Calculated properties

We ran r2SCAN on an In atom (bonded to 5 O; 2.67 Å from the defect) at an O vacancy holding two H (charge +2; as one H on metal and a hydroxyl; the missing O was bonded to 2 In and 1 Ga; nearest metals Ga at 1.8 Å, In at 2.4 Å, Zn at 2.9 Å, In at 3.0 Å and In at 3.7 Å) in a-InGaZnO4 (cooling rate 270 K/ps) (remark: such values missed their lab check, which had only other elements; a learned potential made the glass; the sign means little, as η is near 1) and found that its ¹¹⁵In nuclear quadrupole coupling constant (C_Q) is 162 MHz and its asymmetry parameter η of the electric field gradient tensor is 0.96.